compound & space group & case & experimental value & method & remark & result \\
\hline
BaCaTi2O6 & Fm-3m & - & - & hybrid DFT (HSE06) & - & calculated Eg^dir 3.30 eV \\
MgZnSeS & P3m1 & - & - & QSGW with the vertex & - & fundamental gap from vertex-corrected quasiparticle self-consistent GW 3.81 eV; vertex-corrected QSGW direct band gap 3.81 eV \\
FeTe & I-4m2 & - & - & r2SCAN+rVV10 & the magnetic order is undecided & total magnetic moment per atom 0.00 Bohr magnetons per atom \\
Bi3AsTe3 & R3m & (11-20) slab & - & r2SCAN+rVV10 & - & surface energy σ 0.60 J m⁻² \\
SrRhBi2 & P4/nmm & - & - & r2SCAN+rVV10 & - & energy above the convex hull of competing phases 33 meV/atom; density of states at the Fermi level 0.46 per eV per atom \\
Mg36CoIr17 & P4/mmm & (110) surface & - & DFT (r2SCAN) & - & work function 4.17 eV \\
Cs2GeTe3O12 & R-3m & (01-12) slab, slab: large & - & the study of adsorption in HSE06+D4 (starting from r2SCAN's structures) & - & adsorption energy E_ads of OH calculated using HSE06 with the D4 dispersion correction 0.555 eV \\
SiB3 & Imma & interstitial Cl & - & the study of a defect (r2SCAN, against HSE06's band edges) & - & ΔEf of the defect at midgap under optimal growth conditions for its formation 3.56 eV; midgap interstitial formation energy E_form relative to the elemental phase 1.80 eV \\
CaO2 & C2/c & - & - & DFT (r2SCAN) & - & depth of the in-gap state of the self-trapped hole 2.38 eV; self-trapping energy for holes 1.001 eV \\
TaMnPt2 & P4/mmm & (101) surface & - & DFT (r2SCAN) & - & surface energy σ 2.37 J m⁻² \\
ScTa4C4 & I4/m & (001) slab & - & the study of adsorption in HSE06+D4 (starting from r2SCAN's structures) & - & ΔE_ads of O (HSE06-D4) -2.03 eV \\
Si2Te & Cmcm & - & - & vdW-DF-cx & - & E_form 0.04 eV atom⁻¹ \\
MnGe2Se4 & R-3m & - & - & DFT (r2SCAN) & - & V/N 22.5 Å3/atom \\
PbSnTe2 & R-3m & - & - & DFT (r2SCAN) & - & energy cost of the most favourable interchange of two atoms of different species 0.01 eV \\
InSbSe & Pbam & - & - & G0W0 from r2SCAN (with r2SCAN's spin-orbit coupling added) & - & smallest direct bandgap in single-shot GW (G₀W₀) with spin–orbit effects 1.23 eV; calculated difference between the direct and fundamental band gaps (G0W0+SOC) 0.06 eV \\
ZnGa2S4 & P-42m & (001) slab & - & r2SCAN+rVV10 & - & surface energy σ 0.75 J m⁻² \\
PtSe4 & P21/c & - & - & rev-vdW-DF2 & - & calculated energy band gap 0.00 eV \\
Zr2Cd3 & I4/mmm & - & - & DFT (r2SCAN) & - & calculated energy band gap 0.00 eV \\
Mg4Mn5Te3O18 & P-1 & (-111) slab & - & DFT (r2SCAN) & may be polar & surface energy σ 0.90 J m⁻² \\
LiMg3(PO4)(P2O7) & Pnma & - & - & hybrid DFT (HSE06) & - & calculated Eg^dir 7.47 eV \\
příbramite (CuSbSe2) & Pnma & - & - & r2SCAN+D4 & - & energy per unit area required to peel a layer from the bulk 41.4 meV/Å^2; E_exf (no vdW term) 26.08 meV/Å^2 \\
Gd3GaO & Pm-3m & - & - & r2SCAN+rVV10 & - & total magnetic moment per atom 0.00 Bohr magnetons per atom \\
Sn3WO6 & C2/c & - & - & r2SCAN+rVV10 & - & depth of the electron polaron state below the conduction band minimum 0.97 eV; self-trapping energy of the electron polaron 0.27 eV; EST (electron localised on a metal or metalloid) 0.27 eV \\
CaLa2Rh4Ge3 & P-4m2 & (001) slab & - & DFT (r2SCAN) & - & surface energy σ 0.79 J m⁻² \\
ZnWF6 & R-3 & - & - & DFT (r2SCAN) & - & theoretical density 5.73 g/cc; energy above the convex hull of competing phases 76 meV/atom; E_coh per atom 4.42 eV atom⁻¹ \\
As2Te2Se & R-3m & - & - & r2SCAN+D4 & - & B0 33 GPa \\
La5MgIn3 & P63/mcm & (10-10) slab & - & DFT (r2SCAN) & on (10−10), with the saddle 0.69 eV below the gas & ΔE‡_diss from H2O(g) (r²SCAN) 0.00 eV \\
O1-NiO2 & P-3m1 & N_O defect & - & the study of a defect (r2SCAN+rVV10, against HSE06's band edges) & - & ΔEf of the defect at midgap under optimal growth conditions for its formation 4.52 eV \\
cubic double perovskite Ba2ZnUO6 & - & - & - & r2SCAN+rVV10 & - & theoretical density 7.65 g/cc; energy above the convex hull of competing phases -19 meV/atom; E_coh per atom 6.00 eV atom⁻¹ \\
ZnNi7Ge12O32 & Cm & - & - & r2SCAN+U & the magnetic order is undecided & total magnetic moment per atom 0.04 Bohr magnetons per atom \\
tetragonal SnO & - & (001) slab & SnO (P4/nmm): ionisation energy 4.65 eV (film, p-type, measured in air, photoelectron spectroscopy in air) & r2SCAN+rVV10 & - & ionization potential 4.43 eV \\
LaNi2GeSb & P4/nmm & - & - & RPBE & +1.02 eV on another face & RPBE-calculated ΔE_ads(H) − ΔE_ads(CO) 1.25 eV \\